Computed values

When ZrO₂ in the polar orthorhombic Pca2_1 phase ((011) film, +1% biaxial strain, homogeneous switching via the tetragonal phase) is calculated with DFT (PBEsol) (remark: the same calculation in r2SCAN+rVV10 missed its lab check; real films switch at far lower fields), the intrinsic coercive field from the path's steepest slope (forward) is 10.6 MV/cm and the intrinsic coercive field from the path's steepest slope (backward) is 10.4 MV/cm.
When the SiBrN(CH₃)₂(a) → SiN(CH₃)₂(a) + Br(a) step on the C49-TiSi₂(021) slab terminated by Si (bulk cell with a < c < b) is calculated with r²SCAN+rVV10//rev-vdW-DF2 (remark: not checked against measurements), the reaction energy (each species adsorbed separately) is -0.60 eV.